{"compound": "Cu2ZnGeS2Se2", "space_group": "Fmm2, orthorhombic", "method": "r2SCAN", "lowest ω_opt(Γ) (< 0 if imaginary) [cm^-1]": 70.00}
{"compound": "Ti2PtS4Se2", "space_group": "C2/m, monoclinic", "method": "r2SCAN+D3(BJ)", "lowest ω_opt(Γ) (< 0 if imaginary) [cm^-1]": -66.02}
{"compound": "ordered In0.5Ga2.5BSb4", "space_group": "R3m, rhombohedral", "method": "MACE-MPA-0 (machine-learned potential)", "lowest ω_opt(Γ) (< 0 if imaginary) [cm^-1]": 21.28}
{"compound": "Ga5AlP6", "space_group": "P31m, trigonal", "method": "PBEsol", "lowest ω_opt(Γ) (< 0 if imaginary) [cm^-1]": 77.04, "direction-averaged lattice contribution to the thermal conductivity at 300 K [W m-1 K-1]": 62.84, "phonon thermal conductivity perpendicular to the c-axis at 300 K [W m-1 K-1]": 63.84, "κph ∥ c at 300 K [W m-1 K-1]": 60.85, "directionally averaged lattice thermal conductivity at 300 K without isotope scattering [W m-1 K-1]": 65.12}
{"compound": "Bi6WO12", "space_group": "R-3, rhombohedral", "system": "+4.5% shear strain between [1-100] and [11-20]", "method": "r2SCAN", "lowest ω_opt(Γ) (< 0 if imaginary) [cm^-1]": 61.47, "mean clamped-ion dielectric constant": 6.027, "static refractive index n(0) averaged over directions": 2.455}
{"compound": "PdSb2", "space_group": "Pnnm, orthorhombic", "method": "r2SCAN", "lowest ω_opt(Γ) (< 0 if imaginary) [cm^-1]": 74.07}
{"compound": "Ba4Pt2ZnCuSb4", "space_group": "Imm2, orthorhombic", "system": "-3% uniaxial strain along [001]", "method": "r2SCAN", "lowest ω_opt(Γ) (< 0 if imaginary) [cm^-1]": 46.68}
{"compound": "ordered Zr0.5Ti0.5Ta2Mo3", "space_group": "C2/m, monoclinic", "system": "at 2.5 GPa", "method": "PET-OMat-S (machine-learned potential)", "lowest ω_opt(Γ) (< 0 if imaginary) [cm^-1]": 104.3}
{"compound": "ordered In0.4Sc0.4Al0.2N", "space_group": "R3m, rhombohedral", "method": "r2SCAN", "lowest ω_opt(Γ) (< 0 if imaginary) [cm^-1]": 95.23}
{"compound": "YHf2N3", "space_group": "P-3m1", "system": "-1% uniaxial strain along [0001]", "method": "r2SCAN", "lowest ω_opt(Γ) (< 0 if imaginary) [cm^-1]": 102.5}
{"compound": "NbCoGa2", "space_group": "P4/mmm", "method": "PET-OMat-S (machine-learned potential)", "lowest ω_opt(Γ) (< 0 if imaginary) [cm^-1]": 126.3}
{"compound": "2H-TaS2", "space_group": "P6_3/mmc, hexagonal", "system": "+3% uniaxial strain along [1-100]", "method": "HSE06+D3(BJ)", "lowest ω_opt(Γ) (< 0 if imaginary) [cm^-1]": 33.82}
{"compound": "Ca2FeO3", "space_group": "Immm", "method": "HSE06", "remark": "doubtful", "lowest ω_opt(Γ) (< 0 if imaginary) [cm^-1]": -62.13}
{"compound": "Au4AgIn", "space_group": "C2/m, monoclinic", "system": "-1.6% uniaxial strain along [001]", "method": "PBEsol", "lowest ω_opt(Γ) (< 0 if imaginary) [cm^-1]": 52.80}
{"compound": "fluorite-type PtAl2", "system": "+1.2% uniaxial strain along [111]", "method": "PBEsol", "lowest ω_opt(Γ) (< 0 if imaginary) [cm^-1]": 233.1}
{"compound": "Ag3Pd", "space_group": "I4/mmm, tetragonal", "method": "PBEsol", "lowest ω_opt(Γ) (< 0 if imaginary) [cm^-1]": 127.4}
{"compound": "LuNiCuZn", "space_group": "R3m, rhombohedral", "method": "PET-OMat-S (machine-learned potential)", "lowest ω_opt(Γ) (< 0 if imaginary) [cm^-1]": 91.78}
{"compound": "Sr3Ga2SnSi", "space_group": "Imm2, orthorhombic", "system": "+2.25% shear strain between [001] and [100]", "method": "r2SCAN", "lowest ω_opt(Γ) (< 0 if imaginary) [cm^-1]": 58.83}
{"compound": "Hf6NiAl2", "space_group": "P-62m, hexagonal", "method": "PBEsol", "lowest ω_opt(Γ) (< 0 if imaginary) [cm^-1]": 91.71}
{"compound": "ordered Cs0.5Rb0.5CdP", "space_group": "P4mm, tetragonal", "method": "PBEsol0+SOC", "lowest ω_opt(Γ) (< 0 if imaginary) [cm^-1]": 63.80}
{"compound": "AgZn2GaSe4", "space_group": "I-42m, tetragonal", "system": "+2.4% uniaxial strain along [110], other dimensions held", "method": "HSE06", "lowest ω_opt(Γ) (< 0 if imaginary) [cm^-1]": 49.76}
{"compound": "η-AuSn4", "space_group": "Ccce", "system": "+3% uniaxial strain along [100]", "method": "r2SCAN", "lowest ω_opt(Γ) (< 0 if imaginary) [cm^-1]": 27.34}
{"compound": "ordered Cs0.5K0.5H", "space_group": "R3m, rhombohedral", "method": "vdW-DF", "lowest ω_opt(Γ) (< 0 if imaginary) [cm^-1]": 50.18}
{"compound": "Mo2ZrN", "space_group": "Cmmm", "method": "MACE-MPA-0 (machine-learned potential)", "lowest ω_opt(Γ) (< 0 if imaginary) [cm^-1]": 55.57}
{"compound": "TiMnSb", "space_group": "P4/nmm", "method": "LDA", "lowest ω_opt(Γ) (< 0 if imaginary) [cm^-1]": 100.1}
{"compound": "CdBi3N", "space_group": "Pm-3m, cubic", "method": "HSE06", "lowest ω_opt(Γ) (< 0 if imaginary) [cm^-1]": -200.0}
{"compound": "Zr2MoAu", "space_group": "P4/mmm, tetragonal", "method": "PET-MAD-S 1.6 (machine-learned potential)", "lowest ω_opt(Γ) (< 0 if imaginary) [cm^-1]": 94.06}
{"compound": "BaPb2Te3", "space_group": "P-3m1", "system": "on the lattice of BaSn2Te3", "method": "PBEsol", "lowest ω_opt(Γ) (< 0 if imaginary) [cm^-1]": 48.04}
{"compound": "WV4C5", "space_group": "P-6m2, hexagonal", "method": "PBEsol", "lowest ω_opt(Γ) (< 0 if imaginary) [cm^-1]": 80.79}
{"compound": "Ti4WRu3", "space_group": "P4/mmm, tetragonal", "method": "r2SCAN", "lowest ω_opt(Γ) (< 0 if imaginary) [cm^-1]": 77.85}
{"compound": "ordered Pt3Si0.5Ge1.5", "space_group": "C2/m, monoclinic", "system": "+0.8% uniaxial strain along [100]", "method": "PBEsol", "lowest ω_opt(Γ) (< 0 if imaginary) [cm^-1]": 52.52}
{"compound": "ordered K0.5Na0.5TlI2", "space_group": "P2/m, monoclinic", "method": "r2SCAN", "lowest ω_opt(Γ) (< 0 if imaginary) [cm^-1]": 22.19, "mean clamped-ion dielectric constant": 3.868, "static refractive index n(0) averaged over directions": 1.967}